Crystal	Symmetry	Functional	Result
Hf2ZrTi3Sn3	Amm2, No. 38	PET-MAD-S 1.6 (machine-learned potential)	formation energy -0.40 eV/atom
CuIn2BiSe2	I-4m2	DFT-r2SCAN	formation energy -0.32 eV/atom
C5H6N2O5	P-1	DD-RSH-CAM	calculated band gap 5.29 eV
KFeF6	R-3, No. 148	DFT-HSE06	largest spin moment on one atom 2.756 μB